Formula, Case, Functional, Remark, Result
a free-standing (001) film of 6 cation layers cut from monoclinic (P21/c) HfO2, with 1 H2O taken up on each face per 26 Å² cell, PBEsol on r2SCAN+rVV10 geometries, not checked against measurements; sensitive to the arrangement of H, absolute vacuum-level difference between the two surfaces 0.00 eV
isolated slab with 4 metal-atom layers built from bulk non-polar Pbcn ZrO2 in the (110) orientation, "indexed on a 5.0 × 5.6 × 5.2 Å cell, with 3 H2O taken up on each face per 39 Å² cell", r2SCAN+rVV10, not checked against measurements; the Pbcn crystal isn't quite a minimum; it may have no barrier to the lower form; some molecules are loosely bound and turn easily; sensitive to the arrangement of H; only metastable, "absolute vacuum-level difference between the two surfaces 0.00 eV; ionization potential change ΔI compared with the bare slab (bulk valence band top to vacuum level, both faces averaged) 0.73 eV"
a free-standing (111) film of 5 cation layers cut from monoclinic (P21/c) Hf0.5Zr0.5O2, "Hf and Zr in alternate planes, with 1 H2O taken up on each face per 49 Å² cell", PBEsol on r2SCAN+rVV10 geometries, not checked against measurements; sensitive to the arrangement of H, absolute vacuum-level difference between the two surfaces 0.03 eV